Computed values

DFT (PBE) run on O8Ti2VZr [C222] (remark: doubtful: the cell and its end members may not have kept one structure) finished: energy of mixing from TiVO4 and TiZrO4 in the I-4m2 structure = 23.29 meV/atom